First-principles data

rev-vdW-DF2//r2SCAN+rVV10 run on Si(100)-(2×1) with one Si–OH and one Si–H per dimer and all Si–OH sites along the same edge of the row, reaction Si-H* + Ru(EtCp)2 → Si-Ru(EtCp)* + EtCpH (Ru(EtCp)2 = bis(ethylcyclopentadienyl)ruthenium) at a full inhibitor layer of (dimethylamino)trimethylsilane (bound by SiMe3(NMe2) + H* → SiC3H9* + C2H7N; 3.4 per nm²), 1.18 nm² cell (remark: not checked against measurements; crowded by its periodic images; from a constrained structure, not a true saddle) finished: activation barrier from the adsorbed state = 7.70 eV
optB88-vdW//r2SCAN+rVV10 run on amorphous SiO2 with a methylated surface, used as a model of SiOCH, having 2.8 Si-CH3 and 1.4 OH per square nanometer, reaction OH* + MeSH → SMe* + H2O (MeSH = methanethiol), 1.45 nm² cell (remark: r2SCAN+rVV10 missed its lab check on barriers; one patch of a glass that a learned potential made; the slab may have a lower form) finished: activation barrier from the adsorbed state = 1.66 eV, ETS relative to the separated reactants = 1.00 eV